First-principles data

HSE06 gives Sb_Cu in rhombohedral perovskite LaCuO3 (sublattice concentration 1/8) (remark: doubtful: it includes the strain energy of another functional's geometry) an energy of substitution of -4.98 eV.

PBEsol predicts that Sb_Bi in SrCuBi (P-6m2) (sublattice concentration 1/8) has an energy of substitution of -0.51 eV.

r2SCAN gives Mo substituting for Zr (next to 12 Cr, 3 Ta and 1 Zr) in Zr3TaCr8 (Cm) (1 in 9) an energy of substitution of 0.44 eV.

r2SCAN predicts that Bi_As in Cu3AsS4 (Pmn2_1) (sublattice concentration 1/4) has an energy of substitution of 0.44 eV.

r2SCAN+rVV10 gives Bi_Zr in BaZrO3 (I4/mcm) (sublattice concentration 1/8) an energy of substitution of 8.76 eV.

PBEsol gives Sn_Ge (4-fold site) in Ge2TeS2 (Cc) (sublattice concentration 1/12) an energy of substitution of -0.10 eV.

PBEsol predicts that P_Se (site 2 of 3) in Cd6S2Se3Te (Cm) (sublattice concentration 1/9) (remark: doubtful: it includes the strain energy of another functional's geometry) has an energy of substitution of 1.88 eV.

rev-vdW-DF2 predicts that Cd_In in Sc3In2Al (P4/mmm) (sublattice concentration 1/8) (remark: doubtful: it includes the strain energy of another functional's geometry) has an energy of substitution of 0.26 eV.

r2SCAN gives Se_Mo (site 2 of 2) in beta′-MoO3 (sublattice concentration 1/8) an energy of substitution of 7.74 eV.

SevenNet-0 (machine-learned potential) predicts that Fe_Ru in B2 TiRu (sublattice concentration 1/16) has an energy of substitution of 0.78 eV.

vdW-DF-cx predicts that Y_La in orthorhombic perovskite LaGaO3 (sublattice concentration 1/8) (remark: doubtful: it includes the strain energy of another functional's geometry) has an energy of substitution of 0.17 eV.

r2SCAN+D3(BJ) predicts that C_N (site 2 of 2) in B5N4P (Imm2) (sublattice concentration 1/20) (remark: doubtful: it includes the strain energy of another functional's geometry) has an energy of substitution of 1.76 eV.

r2SCAN predicts that C_Ge (next to 2 Ge and 2 Sn) in Sn5Ge5Si2 (Pm) (sublattice concentration 1/10) has an energy of substitution of 3.30 eV.

r2SCAN+rVV10 gives Ni_Cu in CaCu3Ir4O12 (Im-3) (sublattice concentration 1/6) (remark: doubtful: it includes the strain energy of another functional's geometry) an energy of substitution of -0.60 eV.

HSE06 predicts that Sb_S (next to 3 Nb) in a sheet of NiNb2S4Se2 (sublattice concentration 1/12) has an energy of substitution of 1.93 eV.

HSE06 predicts that Si substituting for Al (site 1 of 2) in Ta2Ru5Al3 (P-1) (1 in 9) has an energy of substitution of -0.19 eV.

r2SCAN+SOC predicts that Ga_Al in Rh2CuAl (P4/mmm) (sublattice concentration 1/8) has an energy of substitution of 0.71 eV.

HSE06 gives Al substituting for Si (next to 6 Mo, 3 Si and 1 Ti) in Ti2Mo4Si5 (C2/c) (1 in 20) an energy of substitution of 0.34 eV.

PBEsol predicts that Cd substituting for Mn (next to 6 Co and 2 Mn) in Mn4Co3 (R-3) (1 in 16) (remark: doubtful) has an energy of substitution of 1.00 eV.

r2SCAN gives Pt_Ir in Mg3TaIr4 (P4/mmm) (sublattice concentration 1/16) (remark: doubtful: it includes the strain energy of another functional's geometry) an energy of substitution of -0.52 eV.

PET-MAD-S 1.6 (machine-learned potential) gives Lu_Au in L12 AuCu3 (sublattice concentration 1/8) an energy of substitution of 0.10 eV.

MACE-MPA-0 (machine-learned potential) gives S_P in AsP (R-3m) (sublattice concentration 1/26) (remark: doubtful: it includes the strain energy of another functional's geometry) an energy of substitution of 0.44 eV.

PBEsol predicts that Ag substituting for Cu in Pt2CuAl (P4/mmm) (1 in 8) has an energy of substitution of 0.77 eV.

r2SCAN+SOC gives Hg_Ga (site 3 of 3) in YCu6Ga6 (C2/m) (sublattice concentration 1/12) (remark: doubtful: it includes the strain energy of another functional's geometry) an energy of substitution of 0.70 eV.

PET-OMat-S (machine-learned potential) gives a vanadium-on-Hf substitution in C14 HfMn2 (sublattice concentration 1/12) an energy of substitution of 0.75 eV.

r2SCAN gives S_Te (next to 3 Pb and 3 Sn) in MgPb3Sn2Te6 (P-1) (sublattice concentration 1/18) an energy of substitution of -0.18 eV.

MACE-MPA-0 (machine-learned potential) predicts that Hf_Zr (13-fold site) in Zr6Sn2O (P4/mnc) (sublattice concentration 1/24) (remark: doubtful: it relaxed to a cell whose proportions differ from the given one's by over 8%) has an energy of substitution of 0.19 eV.

LDA predicts that Ti_In in InGaAl2O6 (R-3) (sublattice concentration 1/4) (remark: doubtful: it includes the strain energy of another functional's geometry) has an energy of substitution of -3.19 eV.

MACE-MPA-0 (machine-learned potential) predicts that Cu_Pt in HfPtNi4 (F-43m) (sublattice concentration 1/4) has an energy of substitution of 0.80 eV.

PET-OMat-S (machine-learned potential) predicts that La_Y (15-fold site) in Y5Sn3 (P6_3/mcm) (sublattice concentration 1/20) has an energy of substitution of 0.22 eV.

MACE-MPA-0 (machine-learned potential) predicts that Au_Pd in Pd2Cu3 (C2/m) (sublattice concentration 1/12) has an energy of substitution of 0.09 eV.

GAM predicts that Hf_Y in MgYAg6 (C2/m) (sublattice concentration 1/4) (remark: doubtful: it includes the strain energy of another functional's geometry) has an energy of substitution of 1.14 eV.